Computed values

amorphous multicomponent oxide with In, Ga and Zn cations in a mole ratio of 1:1:4, Zn atom (bonded to 4 O; 3.48 Å from the defect) at interstitial H (charge -1; as H on metal; nearest metals Zn at 1.8 Å, Ga at 1.8 Å, Zn at 2.2 Å, Zn at 2.5 Å and Zn at 2.7 Å)
functional: DFT (r2SCAN)
remark: such values missed their lab check; a learned potential made the glass; usually not the lowest form at this charge; the sign means little, as η is near 1
C_Q(⁶⁷Zn): -12.9 MHz
EFG asymmetry parameter η: 0.91

Hf(MeCp)2(NH3) adsorbed on Hf/N-terminated HfN(100)
functional: RPBE//rev-vdW-DF2
remark: the same calculation in rev-vdW-DF2 missed its lab check; some starts fell apart, so it may be short-lived
formation energy referenced to solid Hf and gas-phase CH4, NH3 and H2: 14.48 eV

aniline adsorbed on fluorinated bixbyite In2O3(111), with 10.1 F per nm², coverage 0.56 per nm², intact
functional: ωB97M-V//r²SCAN+rVV10
remark: not checked against measurements; one of several forms of this termination; a bond of the surface opens
electronic adsorption energy ΔE_ads, exothermic negative: -1.88 eV

LiF(100) surface, ligand transfer F* + BBr3 → Br* + BFBr2, which hands Br to a top Li atom (originally bonded to 5 F), 1.18 nm² cell
functional: transition-state theory on RPBE//r²SCAN+rVV10
remark: r2SCAN+rVV10 missed its lab check on barriers; a lower path may exist; the saddle may be that of another motion
log10 of the pseudo-first-order rate constant in s⁻¹ per free site, from the gas at 1 Torr and 150 °C: -5.7
log10 of the pseudo-first-order rate constant in s⁻¹ per free site, from the gas at 1 Torr and 250 °C: -4.3
log10 of the pseudo-first-order rate constant in s⁻¹ per free site, from the gas at 1 Torr and 350 °C: -3.4

a-GaZnO (Ga:Zn = 5:1), Ga atom (bonded to 4 O; 2.79 Å from the defect) at interstitial H (charge -1; as a hydroxyl; nearest metals Ga at 2.5 Å, Ga at 2.8 Å, Ga at 2.8 Å, Ga at 2.8 Å and Zn at 3.2 Å)
functional: DFT (r2SCAN)
remark: such values missed their lab check; a learned potential made the glass; metals trap two of the electrons
NQCC C_Q for Ga-71: 12.8 MHz
EFG asymmetry parameter η: 0.77

GaP, Cd_Ga-Cd_Ga, in its lowest form at each charge
functional: hybrid DFT (HSE06)
remark: not checked against measurements
lowest eigenvalue of the elastic dipole tensor in charge state -1, with the Fermi level at the VBM (positive for lattice expansion): 4.1 eV
intermediate principal component of the defect elastic dipole in charge state -1, Fermi energy at the valence-band maximum, positive for a defect that expands the host: 12.2 eV
P_max(q = -1, EF = E_VBM), largest eigenvalue of the elastic dipole tensor (positive = expansion): 12.7 eV

amorphous multicomponent oxide with In, Ga and Zn cations in a mole ratio of 1:2:1, O atom (of a hydroxyl; neighbours Ga at 1.87 Å (which has 4 O), Zn at 2.02 Å (4 O); H at 0.970 Å; 0.97 Å from the defect) at interstitial H (charge +1; as a hydroxyl; nearest metals Ga at 2.5 Å, Zn at 2.5 Å, Zn at 2.6 Å, In at 2.8 Å and Ga at 3.0 Å)
functional: DFT (r2SCAN)
remark: not checked against measurements; a learned potential made the glass; without the cell's charged background, about 0.2 eV higher per unit of positive charge; with the core hole its sign may differ
ΔEB(O 1s, initial state) with respect to the pristine-film O average: 0.72 eV
O 1s binding energy shift in the initial-state approximation, relative to the same atom without the defect: 1.04 eV

initially bare bixbyite Y2O3(111) surface at an adsorbed HBr coverage of 3.1 nm⁻², 1.94 nm² cell
functional: r²SCAN+rVV10
remark: a rebuilt layer, which a real surface needn't reach; from a provisional projection
initial-state average ICOHP of the back bonds to Y left unbroken, for surface O that gains 1 added H neighbors: -4.46 eV
final-state average ICOHP of the unbroken back bonds to Y of surface O atoms having 1 added H neighbors: -2.69 eV

polar orthorhombic ZrO2 (Pca2₁) with N on 3.12% of anion sites, charge-compensated by vacancies on 1.56% of O sites, (001) film at +2% biaxial strain, Zr32O61N2 cell, uniform polarization reversal with the polar and spacer layers swapping roles
functional: DFT (r2SCAN)
remark: the same calculation in r2SCAN+rVV10 missed its lab check; real films switch at far lower fields
homogeneous-switching coercive field from the path's steepest slope, forward: 21.0 MV/cm
intrinsic coercive field for backward switching, from the steepest slope of the energy path: 23.0 MV/cm

SiH3CH3(ads) → SiH2CH3(ads) + H(ads) on Si-terminated NiSi2(111), CO-precovered at 7.8 nm⁻², 1.15 nm² cell
functional: optB88-vdW//rev-vdW-DF2
remark: the same calculation in rev-vdW-DF2 missed its lab check on clean surfaces' barriers; the layer has a lower arrangement that the search missed; the surface itself rearranges; the layer is metastable
ETS − E(gas-phase reactant): 0.03 eV

α-quartz SiO2 (P3221), C on Si's site next to Zr on Si's site, charge -1, spin 1/2, about C1 symmetry, nucleus: Zr with 5 O at 1.94 to 2.13 Å, part of the defect, 3.04 Å from the atom with the most spin
functional: DD-PBE0 on HSE06 geometries
remark: a lower, rearranged state exists; the isotropic part lacks core polarization
b(⁹¹Zr) (axial hf coupling, A∥ = a + 2b): -2.91 MHz

gaseous VCl3(OtBu)⁻, triplet, anion of: (tert-butoxo)trichlorovanadium
functional: ωB97X-D3(BJ)
V partial atomic charge (Hirshfeld): 0.29 e
Hirshfeld charge on each Cl atom: -0.33 e
total Hirshfeld charge of the OC(CH₃)₃ fragment: -0.30 e
Hirshfeld spin population ρ_spin(V): 1.81
Hirshfeld spin on each Cl: 0.05
Hirshfeld spin population on the tert-butoxide ligand: 0.04

bare Al(111), O atom (bonded to Ru) of intact adsorbed RuO4, coverage 0.91 per nm²
functional: r²SCAN ΔSCF on r²SCAN+rVV10 geometries
remark: its lab check passed, but had no case like this; at best metastable, as a reacted form is lower; a charge-transfer final state, so the main line may lie higher
binding energy of the O 1s photoemission line (zero at the Fermi level, calibrated using one measured line): 529.61 eV

atomic N adsorbed on bare tetragonal SrTiO3(001), SrO-ended, coverage 0.83 per nm²
functional: r²SCAN+rVV10
remark: the real surface's reconstruction is left out; a bond of the surface opens
distortion energy of the surface on adsorption: 2.48 eV
interaction energy of the deformed adsorbate and surface: -4.69 eV
nonlocal vdW term of the adsorption energy: -0.07 eV
zero-point energy change upon adsorption (ΔZPE): 0.09 eV
harmonic wavenumber of the highest-frequency adsorbate mode: 1102 cm⁻¹

interstitial H in a non-crystalline In-Ga-Zn mixed oxide (In:Ga:Zn = 4:1:1 by moles of metal), 174-atom sample no. 5, Fermi level at the conduction band minimum, against ½H2
functional: DD-PBE0
remark: a learned potential made the glass; not checked against measurements; includes a lasting rearrangement of the glass
minimum E_form over sites (q = -1, hydroxyl next to 2 trapped electrons): 0.04 eV

short-circuited Pt(111)/Hf0.5Zr0.5O2(111)/Pt(111) capacitor with the film in the ferroelectric Pca2_1 phase, 6 cation planes thick, ordered alloy, fcc Pt strained to fit the film, abrupt single-domain model, polarization counted from cubic fluorite, with 1 O added for each outermost cation at its top interface, polarized away from the top interface
functional: PBEsol with a finer k-mesh on r²SCAN+rVV10 geometries
remark: the same calculation in HSE06 missed its lab check; an electrode reconstructed
Schottky barrier for electrons ΦBn (P away from the contact): 2.68 eV
electron barrier Φe at the interface with positive bound polarization charge: 2.13 eV
p-type Schottky barrier with polarisation pointing away from the interface: 1.32 eV
hole injection barrier at the electrode to which the polarization points: 1.88 eV

gas-phase ligand exchange MoHCp(CO)3 + AlCl3 → MoCpCl(CO)3 + AlHCl2
functional: r²SCAN-D4//ωB97X-D3(BJ)
remark: not checked against measurements; the saddle lies below the separated products
singlet TS enthalpy relative to isolated reactants (T = 298 K): 72.8 kJ/mol

clean W(110), surface W atom (bonded to 10 W, and to C of the adsorbate; level with the adsorbate-free surface's top heavy atom) beside intact adsorbed Ru(EtCp)2, coverage 0.88 per nm²
functional: r²SCAN ΔSCF on r²SCAN+rVV10 geometries
remark: its lab check passed, but had no case like this; partly dissociated, with a bond stretched by over 18%
binding energy of the W 4f7/2 photoemission line (zero at the Fermi level, calibrated using one measured line): 31.17 eV
ΔEB(W 4f7/2) relative to the substrate line: -0.22 eV
W 4f7/2 CLS in the initial-state approximation, relative to the substrate peak: -0.08 eV
final-state (screening) contribution to the W 4f7/2 binding energy shift from the substrate line: -0.14 eV

reaction Ti(CH3)Cl3* → Ti(CH3)Cl2* + Cl* on Al-terminated γ-TiAl(110) precovered with 17.5 Al per nm², 1.37 nm² cell
functional: harmonic transition-state theory on RPBE//rev-vdW-DF2
remark: DFT didn't follow the whole path; may be too fast, as any rise to the separated fragments isn't counted; the reactant is unbound in this method, so this means little
log10 of the rate constant of the forward reaction in s⁻¹ at 200 °C: 11.0
log10 of the rate constant of the forward reaction in s⁻¹ at 300 °C: 11.3
log10 of the rate constant of the forward reaction in s⁻¹ at 400 °C: 11.5

W2C (P-31m, trigonal), interstitial chlorine (Cl_i) diffusion, in the fastest direction, within the (001) plane, under 1 bar each of HCl and H2, as if the solution stayed dilute and no compound formed
functional: r²SCAN+rVV10 + harmonic transition-state theory on rescaled r²SCAN geometries and vibrations
remark: not checked against measurements; reaching this path from the most stable site may cost more
log₁₀ of the permeability Φ (atoms m⁻¹ s⁻¹) at 100 °C: -82.6
log₁₀ of the permeability Φ (atoms m⁻¹ s⁻¹) at 400 °C: -38.5
log₁₀ of the permeability Φ (atoms m⁻¹ s⁻¹) at 800 °C: -17.9

TiSi2 (Fddd, orthorhombic), S_i, most stable site, S taken from H2S with release of H2
functional: PBEsol on rescaled r²SCAN geometries
remark: not checked against measurements; the lowest interstitial has a host atom off its site, which may take a high barrier to reach
E_sol (no ZPE): 2.46 eV
solution energy E_sol with r²SCAN ZPE: 2.37 eV

rutile SnO2, Os_Sn, charge +1, spin 3/2, about D2h symmetry, nucleus: O with 3 Sn at 2.05 to 2.07 Å, 4.24 Å from the atom with the most spin, mean of 8 alike
functional: r²SCAN on HSE06 geometries
remark: in a test radical the isotropic part was over 25% off the all-electron value
a_iso(¹⁷O): -0.73 MHz
A_dip(¹⁷O) (A∥ = A_iso + 2A_dip): -0.30 MHz

monoclinic HfO2, S_O-W_Hf, charge -1, spin 3/2, on the O site with 3 Hf at a mean 2.08 Å, about C1 symmetry, nucleus: O with 3 Hf at 2.04 to 2.11 Å, 3.0 Å from the atom with the most spin
functional: hybrid DFT (HSE06)
principal component of A(¹⁷O) with the smallest absolute value: -5.48 MHz
intermediate-magnitude principal value of the ¹⁷O hyperfine tensor: -5.83 MHz
¹⁷O A-tensor eigenvalue of largest magnitude: -9.52 MHz
core-polarisation term of the isotropic ¹⁷O HFCC: 0.85 MHz

Pb2ZrTiO6 (R3m, rhombohedral), K_Pb, on the 3a site with 9 O neighbours at a mean 2.77 Å
functional: DFT (r2SCAN)
remark: this charge state isn't settled
d_min(K–O), q = +1: 2.47 Å
K off-site displacement, q = +1: 0.48 Å
d_min(K–O), q = 0: 2.82 Å
K off-site displacement, q = 0: 0.35 Å
d_min(K–O), q = -1: 2.83 Å
K off-site displacement, q = -1: 0.34 Å